Simulation summary

compound  space group  functional  result
Ba3I5Cl  No. 10  GGA-PBE  atomic volume 67.0 Å³/atom
Co2P3O10  No. 11  r2SCANh  maximum local magnetic moment 2.87 μB; μ_0M_s 0.00 T; energy change from FM to the most stable non-FM ordering -10 meV per magnetic atom
Rb3Na2Os2O11  No. 1  r2SCAN meta-GGA  theoretical bandgap energy 1.55 eV
PaCl4F  No. 2  r2SCAN+rVV10  elastic shear modulus 7 GPa; Young's modulus 18 GPa
Co2TiIn  No. 225  r2SCAN meta-GGA  formation energy per atom -0.27 eV atom⁻¹
Ti2RuH2  No. 139  r2SCAN meta-GGA  compression modulus 187 GPa
Ba2FeO4  No. 12  r2SCAN meta-GGA  maximum local magnetic moment 2.84 μB; μ_0M_s 0.00 T; energy change from FM to the most stable non-FM ordering -3 meV per magnetic atom
V4Os2BeSi  Pm  r2SCAN meta-GGA  volumetric mass density 10.31 g cm⁻³; E_coh per atom 5.88 eV atom⁻¹; density of states at the Fermi level 0.52 per eV per atom
Na2Mn2As2O7(AsO4)  No. 5  r2SCAN+U  formation energy per atom -1.73 eV atom⁻¹
Li3V7O10  No. 1  r2SCAN+U  theoretical minimum direct energy gap 0.59 eV
Li2ZnO2  No. 43  r2SCANh  theoretical minimum direct energy gap 3.99 eV; volumetric mass density 3.82 g cm⁻³; E_compound − E_competing phases 42 meV per atom
Li2EuSiS4  No. 121  GGA-PBE  atomic volume 20.2 Å³/atom
CsAgCoF6  P41  r2SCAN meta-GGA  magnetic moment 0.00 Bohr magnetons per atom
Na2Ag5F8  No. 12  r2SCAN meta-GGA  volumetric mass density 5.57 g cm⁻³; E_coh per atom 3.20 eV atom⁻¹
Hf5Au3Si  P63/mcm  the learned potential PET-MAD, at its own relaxed structure and not DFT's  MLIP-relaxed volume 19.14 Å³/atom; ML-potential energy of formation for structures optimised with the same potential -0.531 eV atom⁻¹; ML-potential decomposition energy (negative if stable, all structures relaxed with the same potential) 104 meV per atom
Cs2AgCuF6  No. 139  r2SCAN meta-GGA  atomic volume 16.3 Å³/atom